r2SCAN molecular dynamics run on initially clean Mo(110) surface with S at a coverage of 4.8 × 10¹⁴ cm⁻², recoil ejection of MoS from the surface, outward kick normal to the surface on all of MoS including shared ligands, 10 Mo-Mo, 1 Mo-S, 2 S-Mo bonds to the surface, Mo 1.74 Å below the highest atom, A = 0.84 nm², T = 0 K (remark: not checked against measurements) finished: estimated residual outward kinetic energy of MoS after escape, for a recoil energy of 11.47 eV = 0.56 eV, estimated residual outward kinetic energy of MoS after escape, for a recoil energy of 14.57 eV = 3.75 eV